{"formula": "Ta3C2", "sg": "P-3m1", "xc": "r²SCAN", "density [g/cm³]": 14.70, "cohesive energy [eV/atom]": 8.43, "states at Fermi level [per eV per atom]": 0.475}
{"formula": "intermetallic Pt6SnBi", "sg": "I4mm", "xc": "r²SCAN", "density [g/cm³]": 17.36, "energy above competing phases [meV/atom]": 64, "cohesive energy [eV/atom]": 5.15, "states at Fermi level [per eV per atom]": 0.62}
{"formula": "Zn2SiS4", "sg": "I-42m", "xc": "r²SCAN", "density [g/cm³]": 3.29, "energy above competing phases [meV/atom]": 5, "cohesive energy [eV/atom]": 3.66}
{"formula": "CeGe7O16", "sg": "P1", "xc": "r²SCAN", "density [g/cm³]": 3.96, "energy above competing phases [meV/atom]": 131, "cohesive energy [eV/atom]": 5.12}
{"formula": "Ba5Ge5N2", "sg": "Imm2", "xc": "r2SCAN+rVV10", "density [g/cm³]": 5.72, "energy above competing phases [meV/atom]": 146, "cohesive energy [eV/atom]": 4.03, "states at Fermi level [per eV per atom]": 0.20}
{"formula": "zirconium rhenium silicide ZrReSi", "sg": "P-62m", "xc": "r²SCAN", "density [g/cm³]": 10.56, "cohesive energy [eV/atom]": 6.80, "states at Fermi level [per eV per atom]": 0.24}
{"formula": "AgBa4NaAs2Te2", "sg": "Pmmn", "xc": "r2SCAN+rVV10", "density [g/cm³]": 5.27, "energy above competing phases [meV/atom]": 34, "cohesive energy [eV/atom]": 3.85}
{"formula": "Sc2HfGe3", "sg": "Cmcm", "xc": "r²SCAN", "density [g/cm³]": 7.20, "energy above competing phases [meV/atom]": 0, "cohesive energy [eV/atom]": 5.17, "states at Fermi level [per eV per atom]": 0.34}